AlBr₂Cl* → AlBrCl* + Br* on the Al-terminated Al₃Ta(110) surface by harmonic transition-state theory on r2SCAN+rVV10//rev-vdW-DF2 (remark: the same calculation in rev-vdW-DF2 missed its lab check on barriers) => log10(k1/s⁻¹), forward step, T = 200 °C 7.3, log10(k1/s⁻¹), forward step, T = 300 °C 8.3, log10(k1/s⁻¹), forward step, T = 400 °C 9.0, log10 kb (s⁻¹ per site, unit coverages) at 300 °C 11.4, reactive sticking coefficient at 300 °C (log10) 0.0
surface reaction CC(O)CO_ads → CC(C)O_ads + O_ads on single-crystal Mo(111) by harmonic transition-state theory on RPBE//rev-vdW-DF2 => log10(k1/s⁻¹), forward step, T = 200 °C 4.5, log10(k1/s⁻¹), forward step, T = 300 °C 6.0, log10(k1/s⁻¹), forward step, T = 400 °C 7.1, log10 kb (s⁻¹ per site, unit coverages) at 300 °C -0.8
step SiCH₃* + H* → CH₄* + Si* on the (111) facet of Cu by harmonic transition-state theory on RPBE//rev-vdW-DF2 (remark: only an estimate, as no saddle converged) => log10 of the forward rate constant in s⁻¹ at 200 °C, per site at unit coverages -11.9, log10 of the forward rate constant in s⁻¹ at 300 °C, per site at unit coverages -7.7, log10 of the forward rate constant in s⁻¹ at 400 °C, per site at unit coverages -4.7, log10 kb (s⁻¹ per site, unit coverages) at 300 °C -6.5
CH₂NH₂* → CH₂* + NH₂* step on the Al-terminated (110) facet of γ-TiAl by harmonic transition-state theory on rev-vdW-DF2 (remark: this method missed its lab check on barriers) => log10(k1/s⁻¹), forward step, T = 200 °C 5.8, log10(k1/s⁻¹), forward step, T = 300 °C 7.1, log10(k1/s⁻¹), forward step, T = 400 °C 8.1, log10 kb (s⁻¹ per site, unit coverages) at 300 °C -3.8
the reaction C2H2* → CHC* + H* on Ir(111) by harmonic transition-state theory on rev-vdW-DF2 (remark: this method missed its lab check on barriers) => log10(k1/s⁻¹), forward step, T = 200 °C 0.8, log10(k1/s⁻¹), forward step, T = 300 °C 3.1, log10(k1/s⁻¹), forward step, T = 400 °C 4.7, log10 kb (s⁻¹ per site, unit coverages) at 300 °C 6.4, reactive sticking coefficient at 300 °C (log10) 0.0
reaction Ru(dmpd)2* → Ru(dmpd)* + dmpd* on Ru(10-11), dmpd: 2,4-dimethylpentadienyl by harmonic transition-state theory on optB88-vdW//rev-vdW-DF2 (remark: the same calculation in rev-vdW-DF2 missed its lab check on barriers; the path may rise further; only an estimate, as no saddle converged) => log10(k1/s⁻¹), forward step, T = 200 °C 8.1, log10(k1/s⁻¹), forward step, T = 300 °C 8.9, log10(k1/s⁻¹), forward step, T = 400 °C 9.4, log10 kb (s⁻¹ per site, unit coverages) at 300 °C -28.0, reactive sticking coefficient at 300 °C (log10) 0.0
surface reaction N₂H₄(ads) + Cl(ads) → NH₂NH(ads) + HCl(ads) on Mo/N-terminated β-Mo₂N(001) by harmonic transition-state theory on r2SCAN+rVV10//rev-vdW-DF2 (remark: the same calculation in rev-vdW-DF2 missed its lab check on barriers; a lower minimum lies just before the saddle; no saddle, and the path may rise further) => log10 of the forward rate constant in s⁻¹ at 200 °C, per site at unit coverages -1.6, log10 of the forward rate constant in s⁻¹ at 300 °C, per site at unit coverages 1.2, log10 of the forward rate constant in s⁻¹ at 400 °C, per site at unit coverages 3.1
surface reaction CNH₂_ads → CNH_ads + H_ads on Ti₅Si₃(0001), Si/Ti termination by harmonic transition-state theory on RPBE//rev-vdW-DF2 (remark: its magnetic state may differ from rev-vdW-DF2's; the program warned about an electronic state; the barrier may be too low, as DFT didn't follow the whole path) => log10(k1/s⁻¹), forward step, T = 200 °C 6.2, log10(k1/s⁻¹), forward step, T = 300 °C 7.5, log10(k1/s⁻¹), forward step, T = 400 °C 8.4, log10 kb (s⁻¹ per site, unit coverages) at 300 °C -4.1